Compound & Space group & Case & Method & Calculated bandgap used in the calculation (negative if the bands overlap) [eV] \\
\hline
chalcopyrite-type LiPN$_{2}$ & - & temperature: 300, doping: 19 & r²SCAN's bands with HSE06's correction to the gap (without spin-orbit coupling) & 5.14 \\
ordered AuBr$_{0.5}$Cl$_{0.5}$ & P4$_{2}$cm & temperature: 300, doping: 19 & r²SCAN's bands with HSE06's correction to the gap (without spin-orbit coupling) & 2.69 \\
LiBiTe$_{2}$ & R$\bar{3}$m & temperature: 300, doping: 19 & r²SCAN's bands with HSE06's correction to the gap (without spin-orbit coupling) & 1.59 \\